DFT results

r²SCAN+rVV10 predicts that the CsSmMnSe3(041) surface [Cmcm, #63] has a surface energy γ of 0.50 J m⁻².
DFT (r2SCAN) gives Y3PbC [Pm-3m, #221] a proportion of the positive part of the thermal expansion coefficient α at 300 K cancelled by phonons with Grüneisen parameter γ < 0, from the r2SCAN functional of 0.00 % and a mean linear thermal expansion coefficient at 300 K within the full quasi-harmonic approximation (r2SCAN) of 9.6 ×10⁻⁶ K⁻¹.
Boltzmann equation in the hybrid HSE06 gives Ca3Sn2O7 [Cmc21, #36] (temperature: 300) an average lattice thermal conductivity at 300 K from the Boltzmann transport equation (HSE06) of 4.79 W/m·K, a lowest directional lattice thermal conductivity at 300 K from the Boltzmann transport equation with HSE06 of 4.16 W/m·K, a ratio of largest to smallest principal lattice thermal conductivity at 300 K from the phonon Boltzmann equation at the HSE06 level of 1.26, an avg. phonon linewidth/frequency (300 K, BTE, HSE06) of 2.04 % and a coherence fraction κ_C/κ_L at 300 K (HSE06, BTE) of 13.52 %.
DFT (r2SCAN) predicts that the zeta-Ti4N3(10-14) surface has a work function Φ of 3.07 eV.